First-principles data

HSE predicts that Cu3F2O2 (space group P2_1/c) has a computed band gap of 3.19 eV.